First-principles data

At the HSE06@PBE level, RbHgF3 (space group Pm-3m) shows a computed band gap E_g of 2.5 eV. According to LDA, ScAlO3 (scandium orthoaluminate) (space group Cm) (-0.8% [100] uniaxial strain) (remark: doubtful: the differences between the cells may be largely numerical noise or rounding) has an orientationally averaged effective hole mass (harmonic average) of 1.686 m_e.